DFT-LDA predicts that hexagonal Al3PtTaTi in P63mc, #186 has a calculated VBM–CBM gap of 0.0 eV. PBEsol+DMFT predicts that ScV2B6 in P6/mmm has a largest long-lived d-shell local moment in the paramagnetic state of 0.148 μB and a largest instantaneous d-electron local moment of 1.781 μB. optB88-vdW predicts that Hf2Rh2Au in P4/mbm (remark: doubtful) has an average DOS within approximately ±0.2 eV of the Fermi level of 0.767 states/eV per atom. r2SCAN+D3(BJ)+SOC predicts that the (010) surface of Ag2SiTe3 in Cmc21 (7.6 Å film) (remark: doubtful: it includes the strain energy of another functional's geometry) has an E_surf of 0.3 J/m2. DFT (PBEsol) predicts that the point defect Ga(Sn) in kesterite Cu2MgSe4Sn (1-in-4 replacement) has a substitutional energy of -0.4 eV. r2SCAN meta-GGA gives the tetragonal Cu3RuY4 (110) surface in P4/mmm, #123 (9.6 Å slab) an average nearest-neighbor distance ⟨dNN⟩ of 2.818 Å, a height difference between the highest and lowest nuclei in the film of 7.480 Å and a smallest interatomic separation of 2.760 Å. r2SCAN meta-GGA gives the point defect As(Sb) in trigonal Pt2SbSe3 in P-3, #147 (1-in-6 replacement) an average DOS within approximately ±0.4 eV of the Fermi level of 0.365 states/eV per atom. When Ru2Si2U (I4/mmm) is measured, the band gap is 0 eV (a metal, no gap). HISS predicts that tetragonal Ru2Si2U in I4/mmm, #139 (remark: not the ground state) has a calculated VBM–CBM gap of 0.0 eV. r2SCAN meta-GGA gives the tetragonal ordered TaW0.5Mo0.5 (110) surface in P4/mmm, #123 (6.8 Å slab) an average DOS within approximately ±0.2 eV of the Fermi level of 0.953 states/eV per atom. AM05 predicts that orthorhombic C2Hf4Si in Cmcm, #63 (remark: doubtful: it includes the strain energy of another functional's geometry) has an E_f of -0.9 eV/atom. HSE06 hybrid DFT gives tetragonal B2NP in P-4m2, #115 a calculated largest Eg near the Fermi energy of 2.075 eV and a calculated E_gap (HOMO-LUMO) of 2.075 eV. In experiments on Ca3O6W (P21/c), the formation enthalpy is -2933 kJ/mol (298 K). DFT-LDA gives rhombohedral Ca3O6W in R-3, #148 (remark: doubtful: it includes the strain energy of another functional's geometry) an E_f of -3.3 eV/atom. HISS predicts that a 2D sheet of orthorhombic AgCl3Co in Cmc21, #36 (1L nanosheet) (remark: not the ground state) has a highest spin magnetic moment among all atomic sites of 2.691 μB. DFT (PBEsol) predicts that the point defect Al(Pd) (site 1 of 4) in rhombohedral Pd20Te7 in R-3, #148 (1-in-20 replacement) has an average DOS within approximately ±0.4 eV of the Fermi level of 0.416 states/eV per atom. r2SCAN-L gives a 2D sheet of monoclinic SSe7Sn2Ti2 in Cm, #8 (2 monolayers) an average DOS within approximately ±0.2 eV of the Fermi level of 0.206 states/eV per atom. r2SCAN meta-GGA predicts that orthorhombic Mn2Pb3Sn in Fmm2, #42 (remark: doubtful: it includes the strain energy of another functional's geometry) has an E_f of 0.1 eV/atom. r2SCAN meta-GGA gives a neutral Cu-on-Ru antisite in Y2Ru3Cu in R-3m (24-atom cell, from the pure elements) an E_form of 0.0 eV. PET-OMat-S (machine-learned potential) predicts that Ti4Co5Ag in P4/mmm has an E_f of -0.3 eV/atom. TASK gives HfSnTe4 in Cmc21 a calculated largest Eg near the Fermi energy of 0.722 eV and a calculated E_gap (HOMO-LUMO) of 0.722 eV. DFT (PBEsol) gives the orthorhombic Au3Sn2 (010) surface in Fdd2, #43 (10.4 Å slab) an E_surf of 0.6 J/m2. PET-OMat-S (machine-learned potential) predicts that the (11-20) surface of Ta2VO6 in P-31m (10.3 Å film) has an E_surf of 1.2 J/m2. r2SCAN meta-GGA predicts that the cubic GaIn8Pt3 (111) surface in Pm-3m, #221 (11.1 Å slab) has a work function φ of 4.2 eV. HSE06 hybrid DFT predicts that Ag substituting for Pt in Ir2Pt in P-3m1 (1 in 9) has a substitutional energy of 0.8 eV. HSE06 hybrid DFT predicts that the (100) surface of KGdPdO3 in C2/m (18.8 Å film) has an EA of 1.8 eV.